First-principles data

Pb2FeNbO6 (space group Fm-3m) by PET-OMat-S (machine-learned potential) (remark: not the ground state) → cell volume per atom 12.7 A^3/atom
K3Li2Nb5O15 (space group P4/mbm), +3% biaxial strain in the (110) plane by HSE06 hybrid DFT → calculated minimum direct band gap 3.447 eV, hole eff. mass (directional harmonic avg.) 1.914 m₀, energy relative to the unstrained structure 26.52 meV atom⁻¹, mean in-plane stress (negative in compression) 10.65 GPa [measured: unstrained K3Li2Nb5O15 (P4bm): band gap = 3.2 eV (298 K)]
Sc2InSbO6 (space group R3), on the lattice of Sc2BiSbO6 by SevenNet-0 (machine-learned potential) → bulk modulus 42 GPa
MgHfPtZn (space group P42/mmc), +3.6% biaxial strain in the (001) plane by r2SCAN meta-GGA → calculated band gap E_g 0.00 eV
VW7 (space group P4/mmm) by RPA@r²SCAN → formation energy -0.05 eV atom⁻¹
Sn2SSe, sheet, +2.25% biaxial strain in its plane by SCAN → calculated band gap E_g 1.33 eV
AsGaIn4Sb4 (space group Cm) by DFT (PBEsol) → formation energy -0.10 eV atom⁻¹
FeNi4Pd3 (space group Immm) by DFT (PBEsol) → cell volume per atom 12.2 A^3/atom
lithium metastannate (Li2SnO3) (space group Cmc21) by DFT (PBEsol) → cell volume per atom 11.9 A^3/atom
Co5Ir (space group P-62m) by DFT (PBEsol) → formation energy 0.01 eV atom⁻¹
diniobium pentoxide (Nb2O5) (space group C2/m), shear strain of +1.5% between the [001] and [010] directions by DD-r²SCANH → calculated band gap E_g 5.10 eV [measured: Nb2O5 (phase not stated): band gap = 3.4 eV (n-type)]
Ni3GeSe4 (space group Pmm2) by r2SCAN meta-GGA → crystal density 5.924 g/cc, mean NN distance 2.313 Å